DFT results

Co2Ni2PtAl5 (P2/m) / DFT-r2SCAN / mean Pt-site bond distance (CN = 14): 2.718 Å